DFT results

We ran r²SCAN on PtSi2 (space group Cmce) and found that its D_calc is 8.99 g cm⁻³, its energy relative to competing phases is 130 meV per atom, its cohesion energy is 5.33 eV/atom and its electronic density of states at the Fermi level N(EF) is 0.23 per eV per atom. When CuNiO10Se3Te (space group P1) is calculated with r2SCAN+U+rVV10, the modulus of rigidity is 20 GPa and the Young's modulus E is 51 GPa. When MgCdZn2S4 (space group I-42m) is calculated with r²SCAN, the V/N is 21.6 Å^3/atom. We ran r²SCAN on InS4Sn2 (space group Cmmm) and found that its total magnetic moment per atom is 0.00 μB per atom. We ran r2SCAN+U+rVV10 on Cu13O7 (space group C2/c) and found that its V/N is 12.6 Å^3/atom. We ran r²SCAN on the (001) Al2Ge2Sr surface (space group I4/mmm) and found that its workfunction is 1.89 eV. When Sr2CrRuO8 (space group I-4m2) is calculated with r²SCAN, the E_form is -2.16 eV/atom. We ran HSEsol on Ag8Bi7Br48Cs16Ir (space group I4/m) and found that its theoretical VBM–CBM gap is 2.11 eV.